Simulation summary

crystal, symmetry, case, method, remark, result
CoSi₂, -, "loosely packed step along the [112̄] direction on the (111) facet, fluorite structure, unreconstructed, terrace ending in a whole Si-Co-Si layer, one layer high, from the vicinal (375) surface with terraces 9.4 Å wide, lowest-energy edge termination in PBEsol at midway chemical potentials, whose least coordinated atom is Si with 5 neighbours, with 1 more Si atom per period than the crystal and its terraces would have", RPBE on rescaled PBEsol geometries, the same calculation in r2SCAN+rVV10 missed its lab check, E_step per period (μ halfway between the pure-element limits) 1204 meV; step energy per unit length at chemical potentials midway between the pure-element limits 182.5 meV/Å; step formation energy per period in the Co-rich limit (μ_Co of pure Co) 1522 meV; step formation energy per period in the Si-rich limit (μ_Si of pure Si) 886 meV
Mo, No. 229, "[11̄0] step on the (110) surface, unreconstructed, one layer high, from the vicinal (7 7 -2) surface with terraces 10.9 Å wide", RPBE on rescaled PBEsol geometries, the same calculation in r2SCAN+rVV10 missed its lab check, step energy per repeat unit along the edge 714 meV; step formation energy β per unit length 159.1 meV/Å